Calculated properties

- a-SiO$_2$ (4.1 OH/nm²), etch step (*O)3SiF + SF4(g) → (*O)2SiF2 + *OSF3 (SF4 breaking the Si-O back bond), reacting Si: initial d(Si-F) = 1.58 Å, d(Si-O) = 1.60, 1.61, 1.63 Å, 1.60 Å bond broken, 1.45 nm² supercell: r²SCAN+rVV10 (remark: not checked against measurements; one patch of a glass that a learned potential made; one site of one small amorphous model; the reference surface relaxed to a lower form; the surface is metastable, as it has a lower form) E$_{ads}$ = E(surface + reactant) − E(surface) − E(reactant) -0.55 eV, energy of the product state with respect to the non-interacting reactants 0.16 eV